When a Heusler Co$_2$FeGa(110) slab is calculated with DFT (r2SCAN), the vacuum work function is 4.69 eV. When a Zr$_3$Bi$_2$Sb(010) slab (space group Cmcm) is calculated with r²SCAN+rVV10, the vacuum work function is 4.42 eV. When a Fe$_3$Co$_7$(310) slab (space group C2/m) is calculated with DFT (r2SCAN), the vacuum work function is 4.46 eV. We ran DFT (r2SCAN) on a ThAgSn$_2$(114) slab (space group I4/mmm) and found that its vacuum work function is 3.91 eV. When the (331) surface plane of Co (cobalt) (space group Fm$\bar{3}$m) is calculated with DFT (r2SCAN), the vacuum work function is 4.62 eV. In the lab, Co (fcc, Fm-3m) shows a work function of 5 eV. We ran DFT (r2SCAN) on a Mg$_3$Ag(20$\bar{2}$1) slab (space group P6$_3$/mmc) and found that its vacuum work function is 3.90 eV. When an Y$_4$IrTe(102) slab (space group Pnma) is calculated with DFT (r2SCAN), the vacuum work function is 3.17 eV. When a La$_2$PtSi$_2$(20$\bar{1}$) slab (space group C2/m) is calculated with DFT (r2SCAN), the vacuum work function is 2.17 eV. When a La$_3$P$_2$S(103) slab (space group Immm) is calculated with r²SCAN+rVV10, the vacuum work function is 2.70 eV. When the (110) surface of Ce3Sn5 (space group Cmcm) is calculated with DFT (r2SCAN), the vacuum work function is 3.73 eV. When a CaAuGa(101) slab (space group Pnma) is calculated with DFT (PBEsol), the vacuum work function is 3.02 eV. We ran DFT (r2SCAN) on the (131) surface of HoIrSi2 (space group Cmcm) and found that its vacuum work function is 4.20 eV. When a NdFeGe$_2$(111) slab (space group P2$_1$/m) is calculated with DFT (r2SCAN), the vacuum work function is 4.03 eV. We ran DFT (r2SCAN) on a Zr$_4$FeN$_2$(023) slab (space group Cmcm) and found that its vacuum work function is 3.63 eV. When a Sc$_2$Rh$_3$Ge$_5$(021) slab (space group C2/c) is calculated with DFT (r2SCAN), the vacuum work function is 3.76 eV. We ran DFT (PBEsol) on a SrCoGa$_4$(001) slab (space group Pmma) (non-spin-polarized) and found that its vacuum work function is 2.81 eV. We ran DFT (r2SCAN) on a Mo$_4$Ru(01$\bar{1}$5) slab (space group R$\bar{3}$m) and found that its vacuum work function is 4.62 eV. When the (100) surface of GaNb4S8 (space group F-43m) is calculated with DFT (r2SCAN), the vacuum work function is 5.01 eV. We ran DFT (r2SCAN) on a LaMn$_2$P$_2$(001) slab (space group I4/mmm) and found that its vacuum work function is 2.36 eV. We ran DFT (r2SCAN) on a TaNb$_{12}$In$_3$(212) slab (space group Pmmm) and found that its vacuum work function is 3.99 eV. When a Zr$_4$N$_5$(31$\bar{2}$) slab (space group C2/m) is calculated with DFT (r2SCAN), the vacuum work function is 2.51 eV. When a V$_5$C$_2$(041) slab (space group C2/m) is calculated with DFT (r2SCAN), the vacuum work function is 3.68 eV. When the (001) surface of Ta5W4 (space group I4/mmm) is calculated with DFT (r2SCAN), the vacuum work function is 4.00 eV. We ran DFT (r2SCAN) on a PaSc$_2$Fe(001) slab (space group Cmcm) (non-spin-polarized) and found that its vacuum work function is 3.18 eV.